PBEsol on r2SCAN+rVV10 geometries run on free-standing (001) slab of polar orthorhombic (Pca21) HfO2 with 2 cation layers, polar c axis, 26 Å² surface cell with 2 H2O adsorbed per face and 1 H⁺ moved from the P+ face to the P− face (remark: not checked against measurements; sensitive to the arrangement of H) finished: vacuum level on the side the polarization points toward minus that on the opposite side = -0.16 eV
r2SCAN on r2SCAN+rVV10 geometries run on free-standing (111) slab of polar orthorhombic (Pca21) Hf0.5Zr0.5O2 with 3 cation layers, polar c axis, layer-by-layer Hf/Zr ordering, coverage of 4 H2O on each face with 1 H⁺ relocated from the positive to the negative face, both per 45 Å² (remark: not checked against measurements; some molecules are loosely bound and turn easily; sensitive to the arrangement of H) finished: vacuum level on the side the polarization points toward minus that on the opposite side = 0.85 eV
PBEsol on r2SCAN+rVV10 geometries run on free-standing (101) slab of polar orthorhombic (Pca21) ZrO2 with 8 cation layers, polar axis [001], NH occupying surface O sites at a coverage of 1 per 37 Å² on each face (remark: not checked against measurements; it may have no barrier to the lower form; sensitive to the arrangement of H; only metastable) finished: vacuum level on the side the polarization points toward minus that on the opposite side = -2.09 eV